Simulation summary

When NaTlYCl5 (C2/c) is calculated with r²SCAN+rVV10, the mean Bader charge (Na) is 0.88 e, the mean Bader charge (Tl) is 0.79 e, the mean Bader charge (Y) is 2.19 e and the mean Bader charge (Cl) is -0.77 e. When the Y-Ni-Ga compound YNiGa$_{3}$ (Pnma, No. 62) is calculated with DFT (r2SCAN), the colour CIELAB (L*) is 77, the colour CIELAB (a*) is 1, the colour CIELAB (b*) is -2 and the colour CIELAB (C*) is 2. We ran DFT (r2SCAN) on the Ir-Al compound IrAl$_{3}$ (P4$_{2}$/mnm, No. 136) and found that its plasma frequency is 0.78 eV, its rms Fermi velocity is 2.64 ×10⁵ m/s, its resistivity times mean free path is 231 ×10⁻¹⁶ Ω m², its lowest plasma frequency is 0.70 eV, its highest plasma frequency is 0.91 eV and its resistivity times mean free path along best axis is 173 ×10⁻¹⁶ Ω m². When strontium iridium carbide (Sr$_{3}$Ir$_{2}$C) (C2/c, No. 15) is calculated with DFT (r2SCAN), the colour CIELAB (L*) is 69, the colour CIELAB (a*) is 2, the colour CIELAB (b*) is 1 and the colour CIELAB (C*) is 2.